* gaseous SnCl2(OtBu), name: (tert-butoxo)dichlorotin: binary-encounter-Bethe (BEB) theory on G0W0 levels//ωB97X-D3(BJ) (remark: this method missed its lab check) maximum total ionisation cross section by electron impact 23.8 Å²
* gaseous SnCl2(OH)2, name: dichlorodihydroxotin: binary-encounter-Bethe (BEB) theory on G0W0 levels//ωB97X-D3(BJ) (remark: this method missed its lab check) maximum total ionisation cross section by electron impact 13.5 Å²
* gaseous Se(iPr)2, name: diisopropylselenium: binary-encounter-Bethe (BEB) theory on G0W0 levels//ωB97X-D3(BJ) (remark: this method missed its lab check) maximum total ionisation cross section by electron impact 22.8 Å²
* gaseous La(SH)2, name: bis(sulfanyl)lanthanum: binary-encounter-Bethe (BEB) theory on G0W0 levels//ωB97X-D3(BJ) (remark: not checked against measurements) maximum total ionisation cross section by electron impact 16.7 Å², electron energy at the ionization cross section maximum 54 eV